r²SCAN+U predicts that Ca12Fe8Zr8GeSi3O48 (I-4) has a bulk modulus of 126 GPa.